First-principles data

We ran r2SCAN on HSE06 geometries on a V_{C}-Sn_{C} pair in cubic diamond (C) (charge 0, spin 1, about D3d symmetry, nucleus: C with 4 C at 1.52 to 1.55 Å, 2.4 Å from the atom with the most spin, mean of 12 alike) (remark: in a test radical the isotropic part was over 25% off the all-electron value) and found that its isotropic ¹³C hyperfine coupling constant is 5.32 MHz and its dipolar part of the ¹³C hyperfine interaction, (A∥ − A_iso)/2 is 1.26 MHz. When a Mg_{Si}-B_{Si} pair in 4H-SiC (P6₃mc, no. 186) (4H polytype, charge -1, spin 1, on the quasi-cubic site of Si and the quasi-cubic site of Si, about C1 symmetry, nucleus: C with 3 Si at 1.83 Å and 1 Mg at 2.09 Å, 3.6 Å from the atom with the most spin) is calculated with r2SCAN on HSE06 geometries (remark: the ground state is unsure; in a test radical the isotropic part was over 25% off the all-electron value), the isotropic ¹³C hyperfine coupling constant is 8.25 MHz and the dipolar part of the ¹³C hyperfine interaction, (A∥ − A_iso)/2 is 5.41 MHz.